Computed values

short-circuited thin-film capacitor of (001)-oriented P4mm BaTiO3 contacted by the RuO2 planes of two SrRuO3(001) electrodes, 17 cation planes thick, ending in BaO, cubic perovskite SrRuO3 strained to fit the film, abrupt single-domain model, with Pb in place of all the outermost cations at its top interface, polarized away from the top interface, at the interface that the polarization points toward by r²SCAN+rVV10 (remark: not checked against measurements) -> distance from the film's outermost cations to the electrode's first plane 1.97 Å, buckling of the electrode's first plane 0.03 Å, Bader charge of the nearer half of the electrode -1.87 e/nm², mean Bader charge of the film's outermost O -1.19 e, greatest height of the film's O beyond its outermost cations -0.11 Å